First-principles data

Calculations on N occupying the oxygen site in underdense a-InGaZnO4 (ρ = 4.75 g cm⁻³) (O site, first coordination shell in the undefected structure: 3 In at 2.11, 2.14, 2.26 Å) with r2SCAN (remark: a learned potential made the glass; not checked against measurements, and a related check on crystals missed; a single hole may be bound too weakly; one site in one model) yield a charge-state transition level (0/+1) under the CBM of 0.88 eV, a charge-state transition level (-1/0) under the CBM of 0.45 eV, a charge-state transition level (0/+1) referenced to the VBM of 0.73 eV and a charge-state transition level (-1/0) referenced to the VBM of 1.16 eV.